crystal	symmetry	case	functional	remark	result
rhombohedral perovskite lanthanum aluminate	-	vacancy on the O sublattice complexed with a N substitutional on O, charge +3, atom: Al with 4 O at 1.75 to 1.84 Å and 1 N at 1.87 Å, 1.9 Å from the defect	r2SCAN	-	ground-state Bader charge of Al 2.46 e; change in Al Bader charge relative to the perfect crystal -0.06 e
bare (0001) surface of α-Al2O3	-	surface Al atom (bonded to 3 O and H; 0.3 Å above the adsorbate-free surface's top heavy atom) beside intact adsorbed BH3, coverage 0.73 per nm²	r2SCAN on r2SCAN+rVV10 geometries	-	ground-state Bader charge of Al 2.45 e; q_Bader(Al) with the core hole (hole charge included) 2.86 e
zirconium disilicide	Cmcm	vacancy-mediated migration of Al, on Si's site, paired with a vacancy of Si, axes c < a < b	r2SCAN	-	aluminum Bader net charge in the minimum-energy state 0.90 e; m_Al, lowest-energy state 0 μ_B; ΔV_rel (ground state) -2.7 Å3; nearest aluminum-silicon separation in the lowest-energy state 2.61 Å; nearest aluminum-zirconium separation in the lowest-energy state 2.87 Å
bare Al(111) slab	-	surface Al atom (bonded to 9 Al, and to Si of the adsorbate; 0.1 Å above the adsorbate-free surface's top heavy atom; one of 2 alike) beside the adsorbed product of the step SiH3* → SiH2* + H* (earlier: SiH4 dissociates at its bond to H), coverage 0.91 per nm²	r2SCAN on r2SCAN+rVV10 geometries	the product may have lower forms	ground-state Bader charge of Al 0.60 e; q_Bader(Al) with the core hole (hole charge included) -1.16 e; CLS_max − CLS_min for Al 2p3/2 over like atoms (initial state) 0.20 eV